First-principles data

## Al4 Ta1 Ti1(010) slab (Amm2, orthorhombic), 7.8 Å thick
DFT (PBEsol) results
mean NN distance: 2.732 Å
slab thickness between the outermost nuclei: 6.167 Å
shortest interatomic distance: 2.673 Å

## Hf1 N2 Ti1(11-20) slab (P-6m2, hexagonal), 4.5 Å thick
DFT (PBEsol) results
mean NN distance: 2.002 Å
slab thickness between the outermost nuclei: 2.950 Å
shortest interatomic distance: 1.916 Å

## RhCo (P63/mmc), (10-10) surface, 4.6 Å film
DFT (PBE) results
mean NN distance: 2.476 Å
slab thickness between the outermost nuclei: 3.519 Å
shortest interatomic distance: 2.392 Å

## WC (P63/mmc), (10-10) surface, 12.6 Å film
DFT (PBE) results
mean NN distance: 2.173 Å
slab thickness between the outermost nuclei: 11.32 Å
shortest interatomic distance: 2.111 Å

## Fe2TeSe (R-3m), (11-20) surface, 7.3 Å film
DFT (PBEsol) results
remark: doubtful
mean NN distance: 2.353 Å
slab thickness between the outermost nuclei: 6.210 Å
shortest interatomic distance: 2.256 Å

## hafnium zirconate(001) slab (P21, monoclinic), 5.3 Å thick
DFT (PBE) results
mean NN distance: 1.985 Å
slab thickness between the outermost nuclei: 4.590 Å
shortest interatomic distance: 1.923 Å

## TaNbAsP (Imm2), (010) surface, 5.1 Å film
DFT (PBEsol) results
mean NN distance: 2.499 Å
slab thickness between the outermost nuclei: 3.397 Å
shortest interatomic distance: 2.444 Å

## HfSSe (P3m1), sheet, 2 layers
PBE+D3(BJ) results
mean NN distance: 2.586 Å
vertical distance between the top and bottom atoms: 9.005 Å
average interlayer distance d: 5.961 Å